- intermetallic AuAg4In3 (P-6m2, No. 187), In-site Cd (next to 12 In), 1 in every 12 substituted: DFT (PBE) (remark: doubtful: it includes the strain energy of another functional's geometry) substitution energy -0.08 eV